Calculated properties

Compound; Case; Theory; Remark; Result
short-circuited Pt(111)/Hf0.5Zr0.5O2(111)/Pt(111) capacitor with the film in the ferroelectric Pca2_1 phase; 6 cation planes thick, ordered alloy, fcc Pt strained to fit the film, abrupt single-domain model, polarization counted from cubic fluorite, with 1/2 O added for each outermost cation at its top interface, polarized toward the top interface; PBEsol on r2SCAN+rVV10 geometries; "not checked against measurements; an electrode reconstructed; the film became distorted at an interface; an electrode reconstructed in the reference capacitor"; top-interface CBO shift from the stoichiometric-interface value 1.06 eV
N on O's site with added H near the interface of amorphous Al2O3 on β-Ga2O3(-201); 5.9 Å into the β-Ga2O3 from interface 1; r²SCAN; "one site in one model; its depth differs with its charge; not checked against measurements"; "binding energy of H relative to a free H atom (positive if bound), charge state 0 before and after binding 4.15 eV; binding energy (positive if bound) relative to a free H atom (Fermi level at the VBM of β-Ga2O3) 4.66 eV; binding energy (positive if bound) relative to a free H atom (Fermi level at mid-gap of β-Ga2O3) 3.55 eV; binding energy (positive if bound) relative to a free H atom (Fermi level at the CBM of β-Ga2O3) 2.04 eV"
bare GaP(110) slab; "etch step *GaF2 + F2(g) → *GaF2-F + F (on 1 P), where F is shared with Ga (F2 splitting its F-F bond; once the site has reacted with 2 F2), 1.25 nm² cell"; transition-state theory on HSE06-D3(BJ)//r2SCAN+rVV10; "not checked against measurements; a barrierless path may exist; a higher saddle may lie on the way; a lower path may exist; a surface atom is also pulled from its site; the molecule first splits at other atoms; the saddle covers only a later part of the step"; "decadic logarithm of the rate coefficient in s⁻¹ for passage over the barrier from the path's initial configuration at 25 °C 2.6; decadic logarithm of the rate coefficient in s⁻¹ for passage over the barrier from the path's initial configuration at 250 °C 6.9; decadic logarithm of the rate coefficient in s⁻¹ for passage over the barrier from the path's initial configuration at 600 °C 9.1"
gas-phase reaction MoO2(acac)2 + cyclo[NHSiH2NHSiH2] → MoO2(cyclo[NSiH2NHSiH2])(acac) + Hacac; "second reactant: a molecular model of a silazane ring of two Si; surface modeled: silicon nitride; Hacac: acetylacetone (enol), acac: acetylacetonate"; PBE0-D3(BJ)//ωB97X-D3(BJ); "not checked against measurements; a structure keeps a stray imaginary mode"; reaction enthalpy ΔHr (298 K) 25.8 kJ mol⁻¹
monoclinic zirconium oxide; C_{O} defect, threefold O site, charge -2, no free-carrier scattering, averaged over directions; r2SCAN + T-matrix and Boltzmann transport; "this method missed its lab check on dopants that give free carriers; the defect's scattering is probably a little low; the host's anharmonic force constants fit less well than usual"; "phononic thermal conductivity at 300 K with 1 × 10¹⁷ defects per cubic centimeter 10.8 W/mK; κL at 300 K with 1 × 10¹⁸ defects/cm³ 10.8 W/mK; κL at 300 K with 1 × 10¹⁹ defects/cm³ 10.6 W/mK; κL at 300 K with 1 × 10²⁰ defects/cm³ 9.52 W/mK; lattice thermal conductivity (LTC) with 1 × 10^21 defects/cm^3 at T = 300 K 6.03 W/mK"
Si(100)-(2×1) saturated with coadsorbed NH2 and H (one of each per dimer, NH2 in a same-side arrangement along the row); etch step (*Si)2(*SiH)Si(NH2) + HCl(g) → (*Si)(*SiH)SiCl(NH2) + *SiH (HCl breaking the Si-Si back bond), 1.18 nm² cell; HSE06-D3(BJ)//r2SCAN+rVV10; its k-points omit Γ, so the gap may be too wide; "calculated pre-reaction bandgap of the thin slab with surface states 1.96 eV; E_HOMO (slab, before reaction, vs. vacuum) -4.82 eV; slab conduction band minimum (CBM) including surface states, relative to vacuum, before reaction -2.86 eV; calculated E_LUMO − E_HOMO of the reacted thin slab (surface states counted, any gas product removed) 2.09 eV; E_HOMO − E_vac of the slab (after the step, any gaseous product desorbed) -4.95 eV; E_LUMO of the reacted slab (E_vac = 0, any gas product removed) -2.86 eV"
gaseous Fe(CO)2(NO)2; name: dicarbonyldinitrosyliron; G0W0@ωB97X-D3(BJ)//ωB97X-D3(BJ); "not checked against measurements; spin-contaminated"; "binding energy of the occupied level numbered 19 from the HOMO, degenerate sets counted once 17.7 eV; binding energy of the occupied level numbered 20 from the HOMO, degenerate sets counted once 19.8 eV; binding energy of the occupied level numbered 21 from the HOMO, degenerate sets counted once 20.8 eV; binding energy of the occupied level numbered 22 from the HOMO, degenerate sets counted once 21.3 eV; binding energy of the occupied level numbered 23 from the HOMO, degenerate sets counted once 22.3 eV; binding energy of the occupied level numbered 24 from the HOMO, degenerate sets counted once 22.8 eV"
non-crystalline In-Ga oxide of metal composition In:Ga = 2:1; "O atom (bonded to 2 In and 1 Ga; 3.52 Å from the defect) at an O vacancy holding one H (charge +1; as H on metal; the missing O was bonded to 3 In and 1 Ga; nearest metals In at 2.2 Å, In at 2.2 Å, In at 2.2 Å, Ga at 2.3 Å and Ga at 4.0 Å)"; LAK on r2SCAN geometries; "such values missed their lab check; a learned potential made the glass"; oxygen-17 quadrupolar coupling C_Q 4.80 MHz